DFT results

[DD-r²SCAN] low quartz (SiO2), arsenic–vacancy complex (As_Si–V_O), net spin 1 μB at charge +2 and 0 μB at charge +1, in a metastable form at charge +1 (remark: it has rearranged away from the named sites; an unsure charge correction; such values missed their lab check): Franck–Condon relaxation energy in charge state +2 after a vertical transition from charge state +1 = 1.32 eV, S (q = +2, from the q = +1 geometry) = 34, ħω_eff, charge state q = +2, along the +2/+1 configuration coordinate = 32 meV, Franck–Condon relaxation energy in charge state +1 after a vertical transition from charge state +2 = 1.51 eV, S (q = +1, from the q = +2 geometry) = 36, ħω_eff, charge state q = +1, along the +2/+1 configuration coordinate = 35 meV